DFT results

When C on Al's site next to La on Al's site in alpha-Al2O3 (space group R-3c) (charge 0, spin 1/2, about C1 symmetry, nucleus: O with 1 C at 1.34 Å and 2 Al at 1.90 to 2.05 Å, 1.34 Å from the atom with the most spin) is calculated with PBEsol on HSE06 geometries, the isotropic part of the ¹⁷O hyperfine tensor is -32.7 MHz, the electron–nuclear dipolar coupling constant T for ¹⁷O (A∥ = A_iso + 2T) is -13.0 MHz, the ¹⁷O nuclear quadrupole coupling e²Qq/h is -7.55 MHz and the net spin within the atom's Voronoi cell is 0.072 electrons.
We ran r2SCAN on HSE06 geometries on Te on O's site in monoclinic ZrO2 (space group P21/c) (charge -1, spin 1/2, on the O site with 3 Zr at a mean 2.09 Å, about C1 symmetry, nucleus: O with 4 Zr at 2.14 to 2.23 Å, 2.14 Å from the atom with the most spin) (remark: in a test radical the isotropic part was over 25% off the all-electron value) and found that its isotropic part of the ¹⁷O hyperfine tensor is -0.97 MHz and its electron–nuclear dipolar coupling constant T for ¹⁷O (A∥ = A_iso + 2T) is -2.92 MHz.
When zirconium at the hafnium position next to strontium at the hafnium position (ZrHf–SrHf) in monoclinic HfO2 (space group P21/c) (charge -1, spin 1/2, about C1 symmetry, nucleus: O with 2 Hf at 2.03 to 2.10 Å, 1 O at 2.09 Å and 1 Sr at 2.37 Å, with the most spin) is calculated with r2SCAN on HSE06 geometries (remark: in a test radical the isotropic part was over 25% off the all-electron value), the isotropic part of the ¹⁷O hyperfine tensor is -81.8 MHz and the electron–nuclear dipolar coupling constant T for ¹⁷O (A∥ = A_iso + 2T) is -87.4 MHz.